Computed values

Q: What does r²SCAN give for Ti6Ge5 (010) (space group No. 72) (remark: on (010), with the saddle 0.27 eV below the gas)?
A: The barrier to splitting gaseous H2 in r2SCAN is 0 eV.

Q: What does the study of a molecule's splitting in DFT (r2SCAN, on a path from the gas that only a learned potential relaxed) give for Sc6BiS4 (130) (space group No. 63) (remark: on (130))?
A: The barrier to splitting gaseous H2 in r2SCAN is 0 eV.

Task: estimate the r²SCAN result for FeYH4 (100) (space group No. 63) (remark: on (100), next to Fe).
Answer: barrier to splitting gaseous H2 in r2SCAN 0.166 eV, barrier to splitting adsorbed H2 in r2SCAN 0.62 eV and transition-state energy for splitting H2 in r2SCAN 0.17 eV

Q: What does r²SCAN give for the (110) surface of zinc-blende InAs (space group F-43m) (remark: on (110), next to As and In)?
A: The barrier to splitting gaseous H2 in r2SCAN is 1.048 eV, the transition-state energy for splitting H2 in r2SCAN is 1.05 eV and the energy of H2's fragments side by side in r2SCAN is 0.15 eV.

Q: What does r²SCAN give for Ta3ZrB4 (001) (space group No. 25) (remark: on the Ta side of (001), with the saddle 0.65 eV below the gas)?
A: The barrier to splitting gaseous H2 in r2SCAN is 0 eV.

Task: estimate the r²SCAN result for the (21-3) surface of MgAg3Al (space group P21/c) (remark: on (21−3), next to Ag and Mg).
Answer: barrier to splitting gaseous H2 in r2SCAN 0.851 eV, energy of H2's fragments side by side in r2SCAN 0.13 eV and transition-state energy for splitting H2 in r2SCAN 0.85 eV

Q: What does r²SCAN give for Pt3PdNi4 (001) (space group No. 99) (remark: on the Pd side of (001), with the saddle 0.10 eV below the gas)?
A: The barrier to splitting gaseous H2 in r2SCAN is 0 eV.

Q: What does r²SCAN give for InCdAgSe3 (130) (space group No. 20) (remark: on (130), next to In and Se)?
A: The barrier to splitting gaseous H2 in r2SCAN is 0.773 eV, the barrier to splitting adsorbed H2 in r2SCAN is 0.83 eV, the transition-state energy for splitting H2 in r2SCAN is 0.77 eV and the energy of H2's fragments side by side in r2SCAN is 0.15 eV.

Task: estimate the r²SCAN result for Ni7Sc3Si4 (112) (space group No. 12) (remark: on (112), with the saddle 0.15 eV below the gas).
Answer: barrier to splitting gaseous H2 in r2SCAN 0 eV

Q: What does r²SCAN give for TaGeAs (001) (space group No. 129) (remark: on (001), next to As and Ta)?
A: The barrier to splitting gaseous H2 in r2SCAN is 0.84 eV, the energy of H2's fragments side by side in r2SCAN is 0.09 eV and the transition-state energy for splitting H2 in r2SCAN is 0.84 eV.

Task: estimate the r²SCAN result for HgAg2SiTe2Se2 (100) (space group No. 5) (remark: on (100), next to Ag and Se).
Answer: barrier to splitting gaseous H2 in r2SCAN 1.637 eV, energy of H2's fragments side by side in r2SCAN 1.52 eV and transition-state energy for splitting H2 in r2SCAN 1.64 eV

Task: estimate the r²SCAN result for AlY3N (100) (space group No. 221) (remark: on the Y2N side of (100), with the saddle 0.03 eV below the gas).
Answer: barrier to splitting gaseous H2 in r2SCAN 0 eV